According to HSE, a (100)-oriented surface of monoclinic Pd₂S₃Se (space group P2₁, No. 4) (slab thickness = 17.3 Å) has a calculated band gap of 1.48 eV.
According to MS-PBEl, a (110)-cut slab of BaZn (thickness of about 11 Å, with substitution of the outermost Ba by La) has a density of states within about 0.2 eV of the Fermi level of 0.855 states/eV per atom.
At the r²SCAN+D3(BJ)-ATM+SOC level, trigonal BaP₂Pt₂Y (space group P3̄m1, No. 164) shows a volume of 21.3 Å³/atom.
According to N12, the (100) surface of CaSnO3 (space group Pnma) (8.5 Å film) has a calculated band gap of 1.77 eV. Experimentally, bulk CaSnO3 (orthorhombic perovskite, Pnma) has a band gap of 4.4 eV.
At the HSE12s level, triclinic AlInSe₂ (space group P1̄, No. 2) shows a hole mass (harmonic mean over directions) of 0.307 m_e.
At the r²SCAN level, tetragonal Nb₄Si₃W (space group I4/mcm, No. 140) shows a density of states within about 0.4 eV of the Fermi level of 0.537 states/eV per atom.
According to GGA-PBEsol, a (112̄0)-oriented surface of hexagonal BGaMo₂ (space group P6₃/mmc, No. 194) (slab thickness = 7.7 Å) has a calculated band gap of 0.00 eV.
At the HSE level, a neutral Al vacancy defect (next to 4 P) in tetragonal Al₅NP₄ (space group I4̄, No. 82) (30-atom cell, chemical potentials of the pure elements) shows a defect formation energy of 5.30 eV.
At the HSE level, orthorhombic AlGaNP (space group Pmc2₁, No. 26) shows a volume of 15.1 Å³/atom.
At the SCAN+rVV10 level, a (010)-oriented surface of triclinic CdCsLiO₂ (space group P1̄, No. 2) (slab thickness = 11.2 Å) shows an ionization energy of 3.85 eV.
According to r²SCAN, a Pd-for-Cu substitution in cubic Cu₂MgY (space group Fm3̄m, No. 225) (Pd doping level: 3.12%) has a density of states within about 0.4 eV of the Fermi level of 0.605 states/eV per atom.
According to r²SCAN, orthorhombic O₈Ti₃W (space group Immm, No. 71) has a lattice constant a of 5.927 Å, a lattice constant b of 6.528 Å and a lattice constant c of 6.626 Å.
At the GGA-PBEsol level, tetragonal CuIr₂O₆ (space group P4₂/mnm, No. 136) (remark: without LO-TO splitting) shows a top optical phonon of 744 cm-1.
At the GGA-PBEsol level, a Hf-for-Zr substitution (site 2 of 3) in monoclinic C₇Ta₄Zr₃ (space group Cm, No. 8) (1 of 9 replaced) shows a substitution energy of -0.15 eV.
According to r²SCAN, a Ni-for-Pd substitution (next to 2 Pd, 6 Ru and 4 Ta) in orthorhombic Pd₃Ru₃Ta₂ (space group Pmmm, No. 47) (1 of 12 replaced) has a lattice constant a of 3.883 Å, a lattice constant b of 3.991 Å, a lattice constant c of 7.565 Å, a mean distance from the doped site to its 12 nearest neighbours of 2.712 Å and a change in volume per atom of -0.774 %.
At the HSE level, a (110)-oriented surface of monoclinic Te₄Ti₃ (space group C2/m, No. 12) (slab thickness = 3.6 Å) (remark: doubtful: it includes the strain energy of another functional's geometry) shows a surface energy of 0.61 J/m2.